{"formula": "scheelite-type YCrO4", "xc": "r2SCAN+U", "yttrium 4d occupation number per atom": 1.1, "barycentre of the filled part of the Y 4d band referenced to the valence band edge E_v [eV]": -4.39, "chromium 3d occupation number per atom": 3.9, "barycentre of the filled part of the Cr 3d band referenced to the valence band edge E_v [eV]": -4.62, "oxygen 2p occupation number per atom": 4.8, "barycentre of the filled part of the O 2p band referenced to the valence band edge E_v [eV]": -3.70}
{"formula": "Rb3V2Cl9", "sg": "P63/mmc", "xc": "r2SCAN+U+rVV10", "rubidium 4p occupation number per atom": 6.0, "barycentre of the filled part of the Rb 4p band referenced to the valence band edge E_v [eV]": -9.66, "vanadium 3d occupation number per atom": 3.4, "barycentre of the filled part of the V 3d band referenced to the valence band edge E_v [eV]": -2.12, "chlorine 3p occupation number per atom": 5.5, "barycentre of the filled part of the Cl 3p band referenced to the valence band edge E_v [eV]": -2.65}
{"formula": "PbNiIn2O6", "sg": "R3", "xc": "r2SCAN+U", "lead 6s occupation number per atom": 0.9, "barycentre of the filled part of the Pb 6s band referenced to the valence band edge E_v [eV]": -7.17, "lead 6p occupation number per atom": 0.9, "barycentre of the filled part of the Pb 6p band referenced to the valence band edge E_v [eV]": -3.53, "nickel 3d occupation number per atom": 8.2, "barycentre of the filled part of the Ni 3d band referenced to the valence band edge E_v [eV]": -2.32}
{"formula": "Ni6InSi", "sg": "P4/mmm", "xc": "r2SCAN meta-GGA", "silicon 3p occupation number per atom": 3.0, "DOS-weighted average of E − E_F over occupied Si 3p states [eV]": -5.07}
{"formula": "YNi4Au3O12", "sg": "Im-3", "xc": "r2SCAN+U", "yttrium 4d occupation number per atom": 1.1, "DOS-weighted average of E − E_F over occupied Y 4d states [eV]": -3.38, "nickel 3d occupation number per atom": 8.1, "DOS-weighted average of E − E_F over occupied Ni 3d states [eV]": -3.58, "gold 5d occupation number per atom": 8.7, "DOS-weighted average of E − E_F over occupied Au 5d states [eV]": -3.84}
{"formula": "Sr5LaAg6", "sg": "Immm", "xc": "r2SCAN meta-GGA", "lanthanum 5d occupation number per atom": 2.7, "DOS-weighted average of E − E_F over occupied La 5d states [eV]": -1.55, "lanthanum 4f occupation number per atom": 0.1, "DOS-weighted average of E − E_F over occupied La 4f states [eV]": -1.89, "silver 4d occupation number per atom": 9.9, "DOS-weighted average of E − E_F over occupied Ag 4d states [eV]": -4.96}
{"formula": "V6Ga2N", "sg": "I4/mmm", "xc": "r2SCAN meta-GGA", "vanadium 3d occupation number per atom": 3.9, "DOS-weighted average of E − E_F over occupied V 3d states [eV]": -1.86, "gallium 4s occupation number per atom": 1.2, "DOS-weighted average of E − E_F over occupied Ga 4s states [eV]": -7.45, "gallium 4p occupation number per atom": 2.6, "DOS-weighted average of E − E_F over occupied Ga 4p states [eV]": -3.05}
{"formula": "KHI", "sg": "R3m", "xc": "r2SCAN+rVV10", "potassium 3p occupation number per atom": 6.0, "barycentre of the filled part of the K 3p band referenced to the valence band edge E_v [eV]": -12.41, "hydrogen 1s occupation number per atom": 1.0, "barycentre of the filled part of the H 1s band referenced to the valence band edge E_v [eV]": -5.77, "iodine 5p occupation number per atom": 5.7, "barycentre of the filled part of the I 5p band referenced to the valence band edge E_v [eV]": -0.58}